First-principles data

perturbation theory (r2SCAN) run on Ba3W2O9 in R-3c, #167, temperature: 900, bands: hse06, carriers: electrons, doping: 19 finished: ε∞ used in AMSET = 3.9
DFT-r2SCAN run on GaThSbO6 in P312, #149 finished: κL along a at 300 K (BTE, r2SCAN) = 9.93 W/m·K, phonon thermal conductivity along b at 300 K from r²SCAN Boltzmann transport calculations = 9.93 W/m·K, c-axis κ_lat at 300 K from first-principles Boltzmann transport (r²SCAN) = 10.05 W/m·K, thermal-conductivity-weighted median phonon mean free path at 300 K from r2SCAN BTE calculations = 59.3 nm, isotopically pure average lattice thermal conductivity at 300 K (r2SCAN, BTE) = 9.99 W/m·K, Γ_4ph/Γ_total of heat-carrying phonons at 300 K (r2SCAN, BTE) = 2.6 %
r2SCAN0 run on AgAlO2 in P63/mmc finished: calculated smallest valence-to-conduction band separation at the same k-point = 5.16 eV, ρ = 6.39 g/cc, decomposition energy (negative if stable) = -42 meV/atom
DFT-r2SCAN run on Ba8ZrNb19O36 in P4/mmm, #123 finished: redness minus yellowness (a* − b*) = -16
r2SCAN+rVV10 run on PbGa2O4(111) surface in Ama2, #40 finished: surface energy = 1.21 J/m^2
r2SCAN+rVV10 run on AgCuHgSiS4 in Pc, #7 finished: ΔEf = -0.46 eV per atom
DFT-HSE06 run on SrCaPrSbO6 in P-1 (remark: 4f levels left out) finished: calculated smallest valence-to-conduction band separation at the same k-point = 5.63 eV
r2SCAN+rVV10 run on Au2Ga3 in P-3m1, #164 finished: magnetization M = 0.00 μ_B/atom
DFT-r2SCAN run on Hf2Mn3Ni in P6_3/mmc, #194 finished: bulk modulus = 114 GPa
DFT-r2SCAN run on Ni4Zn3Si in Im-3m, #229 finished: ρ = 8.39 g/cc, cohesive energy = 3.77 eV per atom, DOS at the Fermi level = 0.544 per eV per atom
r2SCAN+rVV10, with independent particles run on Lu3NiRhIn4 in P-6 finished: extinction coefficient κ of the film at a wavelength of 193 nm = 2.01, optical constant n of the film at a wavelength of 193 nm = 1.23
r2SCAN0 run on Na3Lu(PO4)2 in C2/m (remark: without LO-TO splitting) finished: highest optical phonon frequency at Γ = 1203 cm⁻¹
DD-r2SCANH with spin-orbit coupling run on rhombohedral LaAlO3 finished: offset of the lowest direct gap above the band gap computed with DD-r²SCANH = 0.02 eV
Boltzmann equation in the hybrid HSE06, with Cd's mass set to 200.6 run on Cd3SeS2 in Imm2, #44, temperature: 300, grain: 20, mass of: Cd, mass: 200.6 finished: wave-like tunneling fraction of κL at 300 K from the HSE06 Boltzmann transport equation with one element's atomic mass altered = 0.77 %, 4ph share of the total scattering rate of heat-carrying phonons at 300 K (HSE06 phonon BTE, mass substitution on one element) = 30.9 %, Λ50% of κL accumulation (300 K, BTE, HSE06, one element's mass changed) = 244.7 nm, a-axis lattice thermal conductivity at 300 K (BTE, HSE06, atomic mass of one element modified) = 9.90 W/m·K, κph,b (300 K, HSE06 BTE, modified mass for one atomic species) = 9.28 W/m·K, lattice thermal conductivity along the c axis at 300 K (BTE, HSE06) with the atomic mass of one element altered = 9.64 W/m·K
DFT-r2SCAN run on Ta2Ni3Ga in P6_3/mmc, #194 finished: ΔEf = -0.33 eV per atom
DFT-HSE06 run on TlAg(SeO4)2 in C2/m, #12 finished: magnetization M = 0.00 μ_B/atom